Within optB88-vdW, the (100) surface of TaWN2 [Imm2] (5.8 Å film) is found to have a work function Φ of 4.78 eV.

Within PBE+D3(BJ), a nanosheet of Hf$_3$SSe$_7$Zr [#8] (2L) is found to have an electron effective mass m* of 0.33 m₀.

Within LDA, a nanosheet of GeSeSnTe [#6] (1L) is found to have a calculated direct band gap of 0.915 eV.

A Zr-on-Ta substitution in O$_5$Ta$_2$ [#65] (1 out of 8) was studied in RPBE (remark: doubtful: it includes the strain energy of another functional's geometry), where its energy of substitution equals 0.48 eV.

The (10-10) surface of ScInGa2O6 [P-3m1] (11.5 Å film) was studied in SevenNet-l3i5 (machine-learned potential), where its specific surface energy equals 0.92 J m-2.

Within PBE+D3(BJ), a P-on-S substitution in Pt$_2$SSe$_2$Te [#156] (1 out of 4) is found to have a N(E) within ~0.4 eV of E$_F$ of 0.283 states/eV per atom.

A neutral vacant O site (site 8 of 10) in ordered Ta$_{1.5}$Nb$_{0.5}$O$_5$ [#6] (28-atom host supercell) was studied in HSE06@PBE, where its calculated largest energy gap near the Fermi level equals 2.592 eV and its calculated HOMO-LUMO energy gap ΔE$_{HL}$ equals 1.182 eV.

Within r²SCAN+D4, a Cl-on-Se substitution in ordered MgS$_{0.5}$Se$_{0.5}$ [#115] (1 out of 8) (remark: doubtful: it includes the strain energy of another functional's geometry) is found to have an energy of substitution of 1.47 eV.

NiPtSi$_2$Ti$_2$ [#26] was studied in MACE-MPA-0 (machine-learned potential), where its cell volume per atom equals 14.2 Å^3/atom.

Within PET-OMat-S (machine-learned potential), Ag2CuAl [P3m1] is found to have an elastic stiffness c44 of 33.35 GPa.

AlB$_2$N$_3$ [#38] was studied in rev-vdW-DF2, where its cell volume per atom equals 10.0 Å^3/atom.

Within LDA, the (010) surface of HfO$_4$W [#65] (10.4 Å thick film) is found to have a work function Φ of 3.95 eV.